Calculated properties

| Compound | Symmetry | Method | Result |
|---|---|---|---|
| Ca6Al2NF | Fm-3m | r²SCAN | unscreened plasma frequency 3.61 eV; rms band velocity at the Fermi level 4.15 ×10⁵ m/s; product of resistivity and mean free path 18.4 ×10⁻¹⁶ Ω m²; current spin polarization -18 % |
| NbMoSi4 | P2 | r²SCAN | N(EF) 0.28 per eV per atom |
| K2Mg2TeO6 | C2/m, no. 12 | r²SCAN | effective hole mass parallel to b 3.2 m_e; effective mass of holes in the a direction 5.1 m_e; out-of-plane hole effective mass (⊥ ab) 11 m_e |
| Cs2URe3O12 | R-3m | r2SCAN+U | local magnetic moment on U 0.07 Bohr magnetons; local magnetic moment on Re 0.39 Bohr magnetons |
| CrGeON | Pmc21 | r²SCAN | average QTAIM atomic volume of Cr 17.2 Å3; average QTAIM atomic volume of Ge 8.2 Å3; average QTAIM atomic volume of O 15.1 Å3; average QTAIM atomic volume of N 13.8 Å3 |
| CaMgIr | Pnma, no. 62 | r²SCAN | magnitude of the Mg quadrupole coupling constant 2.88 MHz; highest-frequency Mg NQR line 0.858 MHz |
| Zr4Al2CN | P-3m1 | r²SCAN | unscreened plasma frequency 3.53 eV; rms band velocity at the Fermi level 4.31 ×10⁵ m/s; product of resistivity and mean free path 18.7 ×10⁻¹⁶ Ω m²; plasma frequency along the direction where it is lowest 3.05 eV; Drude plasma energy (maximum over directions) 3.74 eV; product of bulk resistivity and mean free path (ρ0λ) along the optimal axis 17.7 ×10⁻¹⁶ Ω m² |
| C20H12N4S2Se2 | P21/c, no. 14 | r2SCAN+rVV10 | average volume per atom 11 Å³ per atom |